[DFT-r2SCAN] EuHf2N3 (P-3m1): magnetization = 1.04 T, Fermi-level spin polarization = 15 %
[DFT-r2SCAN] Ni12InSn3 (P4/mmm): magnetization = 0.085 T, Fermi-level spin polarization = -67 %
[r²SCAN+U] TlUF5 (P21/c): magnetization = 0.20 T
[r²SCAN+rVV10] BaRh (R-3m): magnetization = 0.12 T, Fermi-level spin polarization = -59 %
[DFT-r2SCAN] Pd12CuAu6 (R-3): magnetization = 0.087 T, Fermi-level spin polarization = -45 %
[DFT-r2SCAN] Hf3RuAl3Ge2 (P-62m): magnetization = 0.023 T, Fermi-level spin polarization = 7 %
[DFT-r2SCAN] ordered Sr0.5Ca0.5Ir2 (F-43m): magnetization = 0.099 T, Fermi-level spin polarization = 4 %
[DFT-r2SCAN] MgNiRh4In2 (P4/mmm): magnetization = 0.22 T, Fermi-level spin polarization = -45 %
[r²SCAN+U] CsLiUBr6 (P-31c): magnetization = 0.064 T
[DFT-r2SCAN] Cs3MnH6 (Fm-3m): magnetization = 0.23 T, Fermi-level spin polarization = 99 %
[r²SCAN+U] Ba6ZnMn2Cl6F12 (P-3): magnetization = 0.23 T
[r²SCAN+U] Li5Cr3(PO4)4 (P1): magnetization = 0.12 T
[r²SCAN+U] Mn3Fe2Ti(PO4)6 (P1): magnetization = 0.30 T
[DFT-r2SCAN] Sc5Sn2Sb2 (Cmce): magnetization = 0.065 T, Fermi-level spin polarization = 68 %
[r²SCAN+rVV10] Ba3YbInS6 (R-3c): magnetization = 0.040 T
[DFT-r2SCAN] La3Zn8 (Immm): magnetization = 0.073 T, Fermi-level spin polarization = 4 %